DFT results

compound & symmetry & functional & result \\
\hline
Y2Co2Cu & C2/c, #15 & r2SCAN & mean Bader charge (Y) 1.49 e; mean Bader charge (Co) -1.04 e; mean Bader charge (Cu) -0.89 e \\
RhPd2Pt9 & P4/mmm & r2SCAN & mean Bader charge (Rh) 0.33 e; mean Bader charge (Pd) 0.18 e; mean Bader charge (Pt) -0.08 e \\
NaLiIrCl6 & P-31c, #163 & r2SCAN & mean Bader charge (Na) 0.89 e; mean Bader charge (Li) 0.91 e; mean Bader charge (Ir) 1.27 e; mean Bader charge (Cl) -0.51 e \\
CaRu4B4 & P42/n, #86 & r2SCAN & mean Bader charge (Ca) 1.43 e; mean Bader charge (Ru) -0.12 e; mean Bader charge (B) -0.24 e \\
Sc2Ir3Zn & P-3m1, #164 & r2SCAN & mean Bader charge (Sc) 1.62 e; mean Bader charge (Ir) -1.24 e; mean Bader charge (Zn) 0.48 e \\
MgSc2Nb3N6 & C2/m & r2SCAN & mean Bader charge (Mg) 1.72 e; mean Bader charge (Sc) 1.82 e; mean Bader charge (Nb) 1.93 e; mean Bader charge (N) -1.86 e \\
Li3Ba2TaN4 & C2/c & r2SCAN & mean Bader charge (Li) 0.87 e; mean Bader charge (Ba) 1.35 e; mean Bader charge (Ta) 2.27 e; mean Bader charge (N) -1.89 e \\
Li2SrZrCl8 & P-1, #2 & r2SCAN+rVV10 & mean Bader charge (Li) 0.90 e; mean Bader charge (Sr) 1.65 e; mean Bader charge (Zr) 2.46 e; mean Bader charge (Cl) -0.74 e \\
Y2Pt6Ga & C2/m, #12 & r2SCAN & mean Bader charge (Y) 1.86 e; mean Bader charge (Pt) -0.75 e; mean Bader charge (Ga) 0.76 e \\
SrFeO3 & C2221, #20 & r2SCAN+U & mean Bader charge (Sr) 1.65 e; mean Bader charge (Fe) 1.92 e; mean Bader charge (O) -1.19 e \\
BaSrPdO3 & C2/m, #12 & r2SCAN & mean Bader charge (Ba) 1.49 e; mean Bader charge (Sr) 1.58 e; mean Bader charge (Pd) 0.72 e; mean Bader charge (O) -1.26 e \\
NaTmMgCl6 & P-31c, #163 & r2SCAN+rVV10 & mean Bader charge (Na) 0.89 e; mean Bader charge (Tm) 2.14 e; mean Bader charge (Mg) 1.74 e; mean Bader charge (Cl) -0.80 e \\
double perovskite La2MgRhO6 & - & r2SCAN & mean Bader charge (La) 2.15 e; mean Bader charge (Mg) 1.76 e; mean Bader charge (Rh) 1.59 e; mean Bader charge (O) -1.27 e \\
(C4H6O4)(CH4N2S)2 & P-1, #2 & r2SCAN+rVV10 & mean Bader charge (C) 1.03 e; mean Bader charge (H) 0.31 e; mean Bader charge (O) -1.19 e; mean Bader charge (N) -1.31 e; mean Bader charge (S) -0.21 e \\
BaRh3Ge6 & Cmcm, #63 & r2SCAN & mean Bader charge (Ba) 1.25 e; mean Bader charge (Rh) -0.63 e; mean Bader charge (Ge) 0.10 e \\
Zr3NiBi & P21/m, #11 & r2SCAN & mean Bader charge (Zr) 1.05 e; mean Bader charge (Ni) -1.51 e; mean Bader charge (Bi) -1.65 e \\
TaFeB & P-62m & r2SCAN & mean Bader charge (Ta) 1.42 e; mean Bader charge (Fe) -0.15 e; mean Bader charge (B) -1.27 e \\
Rh4Pt3Zn & C2/m, #12 & r2SCAN & mean Bader charge (Rh) 0.06 e; mean Bader charge (Pt) -0.28 e; mean Bader charge (Zn) 0.62 e \\
RbNa2VS4 & I-42m & r2SCAN+rVV10 & mean Bader charge (Rb) 0.82 e; mean Bader charge (Na) 0.86 e; mean Bader charge (V) 1.66 e; mean Bader charge (S) -1.05 e \\
Sr2CePaO6 & P21/c, #14 & r2SCAN & mean Bader charge (Sr) 1.61 e; mean Bader charge (Ce) 2.09 e; mean Bader charge (Pa) 2.89 e; mean Bader charge (O) -1.37 e \\
double perovskite Sm2NiMnO6 & - & r2SCAN+U & mean Bader charge (Sm) 2.21 e; mean Bader charge (Ni) 1.34 e; mean Bader charge (Mn) 1.97 e; mean Bader charge (O) -1.29 e \\
SrPb2MnBr8 & P2/m, #10 & r2SCAN+U+rVV10 & mean Bader charge (Sr) 1.60 e; mean Bader charge (Pb) 1.22 e; mean Bader charge (Mn) 1.38 e; mean Bader charge (Br) -0.68 e \\
Cr3GaC & Pm-3m, #221 & r2SCAN & mean Bader charge (Cr) 0.81 e; mean Bader charge (Ga) -0.55 e; mean Bader charge (C) -1.87 e \\
MoCrSi4 & C2/m, #12 & r2SCAN & mean Bader charge (Mo) 0.11 e; mean Bader charge (Cr) 0.42 e; mean Bader charge (Si) -0.13 e \\